## Cd4MnTe5 [I-4]
r2SCAN+rVV10 shifted to the HSE06 gap results
refractive index at 589 nm (across c): 3.05
refractive index at 589 nm (along c): 3.06

## EuKPS4 [P21/m]
r2SCAN+rVV10 shifted to the HSE06 gap results
refractive index at 589 nm (at 32° from c): 2.15
refractive index at 589 nm (at 14° from a): 2.27
refractive index at 589 nm (along b): 2.29